Calculated properties

With DFT (PBEsol), we obtain for a neutral vanadium vacancy (Vac_V) (site 2 of 2) in intermetallic V2FeGa (Ama2, orthorhombic) (supercell of 32 atoms) a N(E) within ~0.4 eV of E_F of 0.882 states/eV per atom.

With HSE06 hybrid DFT, we obtain for a slab cut parallel to the (101) plane of intermetallic TaCu5 (~10 Å thick ({301} of the parent tetragonal lattice), outermost Cu replaced by Rh) a work function φ of 4.6 eV.

With HSE06 hybrid DFT, we obtain for the (101) surface of LaPd4Sn2 (I4/mcm) (8.8 Å film) a work function φ of 4.0 eV.

With HISS, we obtain for O-site S (S_O) in scandium iridium oxide (Sc3IrO) (Cmcm, orthorhombic) (1/6 substitution) a N(E) within ~0.4 eV of E_F of 0.476 states/eV per atom.

Calculations on Cd2Ga8Sb8TeS (Pm) with PET-OMAD-S (machine-learned potential) yield a formation energy from the elements of -0.2 eV per atom.

Calculations on Ge substituting for O (6-fold site) in hexagonal La2O3 (P-3m1) (1 in 18) with BLYP yield a net spin magnetisation per cell of 2 μ_B and a largest local spin magnetic moment μ_spin of 0.932 μ_B.

Calculations on SnHgAg2S2Se2 (C2, monoclinic) with PBE0 yield a theoretical largest energy gap near the Fermi level of 1.347 eV and a theoretical ε(lowest unoccupied) − ε(highest occupied) of 1.347 eV.

Calculations on neutral antisite In on the Sc sublattice (In_Sc) (site 2 of 2) in scandium indium nitride (Sc2InN3) (C2/c, monoclinic) (relative to the pure elements, supercell of 36 atoms) with DFT (PBEsol) yield an E_form of 4.6 eV.